Calculated properties

Al4Ni2ScLa [No. 38] was studied in DFT (r2SCAN), where its unscreened plasma energy of the conduction electrons equals 3.36 eV, its lowest principal unscreened plasma frequency equals 2.62 eV, its lowest plasmon frequency equals 14.37 eV, its fraction of incident sunlight absorbed by an opaque specimen equals 44 %, its visible light transmission (VLT) through a 10 nm film equals 23 % and its energy width ΔE of the hyperbolic window equals 0.00 eV. Within r²SCAN+rVV10, AuLa2As [No. 63] is found to have a real part of the dielectric function at 633 nm of 4.3 and a dielectric loss factor ε″ at 633 nm wavelength of 7.3.